Computed values

Formula	Case	Functional	Remark	Electron affinity χ [eV]
MoTeSe	sheet	HSE06@PBE	doubtful	3.5